{"compound": "Li2Co3NbO8", "space_group": "R-3m", "system": "Cd substituting for Co, 1 in 6", "method": "DFT-PBE", "substitution energy [eV]": 1.36}
{"compound": "CdSrF4", "space_group": "R-3m, No. 166", "system": "Sc-for-Sr substitution (Sc_Sr), 1 in 4", "method": "DFT-PBEsol", "substitution energy [eV]": 0.66}
{"compound": "TiSiC2", "space_group": "P3m1, No. 156", "system": "As-for-C substitution (As_C) (site 6 of 6), 1 in 24", "method": "DFT-PBE", "remark": "doubtful: it includes the strain energy of another functional's geometry", "substitution energy [eV]": 2.29}
{"compound": "ZrMgN2", "space_group": "R-3m, No. 166", "system": "In-for-Mg substitution (In_Mg), 1 in 7", "method": "DFT-PBE", "substitution energy [eV]": 3.01}
{"compound": "MoWSeSTe2", "space_group": "P3m1, No. 156", "system": "As-for-Se substitution (As_Se), 1 in 4", "method": "rev-vdW-DF2", "substitution energy [eV]": 1.32}
{"compound": "InZr2N MAX phase", "system": "Mo-for-Zr substitution (Mo_Zr), 1 in 16", "method": "DFT-PBEsol", "substitution energy [eV]": 2.30}
{"compound": "NaKSe", "space_group": "F-43m, No. 216", "system": "P-for-Se substitution (P_Se), 1 in 8", "method": "DFT-PBE", "remark": "doubtful: it includes the strain energy of another functional's geometry", "substitution energy [eV]": 3.17}
{"compound": "Ca5Si3", "space_group": "Fmmm, No. 69", "system": "Sn-for-Si substitution (Sn_Si) (8-fold site), 1 in 12", "method": "DFT-PBE", "remark": "doubtful: it includes the strain energy of another functional's geometry", "substitution energy [eV]": -0.78}
{"compound": "GeSi5C5Sn", "space_group": "P3m1", "system": "Ga substituting for Si (site 1 of 5), 1 in 20", "method": "SevenNet-l3i5 (machine-learned potential)", "substitution energy [eV]": 1.22}
{"compound": "tetragonal lead titanate", "system": "Zr-for-Ti substitution (Zr_Ti), 1 in 6", "method": "DFT-PBE", "substitution energy [eV]": -0.63}
{"compound": "Sn3S4Se2", "space_group": "P-3m1, No. 164", "system": "Al-for-Sn substitution (Al_Sn) (next to 6 S), 1 in 12", "method": "PET-OMAD-S+D3(BJ) (machine-learned potential)", "substitution energy [eV]": -0.69}
{"compound": "cesium calcium hydride (CsCaH3)", "space_group": "R-3m, No. 166", "system": "Y-for-Ca substitution (Y_Ca), under -1% of biaxial strain in the (111) plane (on the ordered crystal's own axes), 1 in 7", "method": "DFT-PBEsol", "remark": "doubtful: it includes the strain energy of another functional's geometry", "substitution energy [eV]": 0.26}